{"formula": "Al2Ga2Yb(100) surface", "sg": "No. 139", "case": "film thickness 8.3 Å", "xc": "r2SCAN", "surface energy per unit area [J m⁻²]": 1.01}
{"formula": "ordered ZnSi0.75Ge0.25O3", "sg": "No. 2", "xc": "LDA", "remark": "doubtful: it includes the strain energy of another functional's geometry", "formation energy referenced to the Pnma phases of ZnGeO3 and ZnSiO3 [meV atom⁻¹]": 5.771}
{"formula": "VWPd4", "sg": "P4/mmm", "case": "(110) surface, 5.8 Å film", "xc": "PET-OMAD-S (machine-learned potential)", "surface energy per unit area [J m⁻²]": 2.23}
{"formula": "Ni7AgB4", "sg": "Immm", "case": "close pair", "xc": "r2SCAN", "density of electronic states g(E) within roughly 0.4 eV on either side of the Fermi level [states/eV per atom]": 0.556, "energy of the pair relative to the two isolated defects [eV]": -0.085}